DFT (PBE) run on spinel CuCr2S4 finished: net magnetization = 0.72 μB/atom; vs experiment: saturation moment per atom = 0.657 μB (spinel, 4.5 K)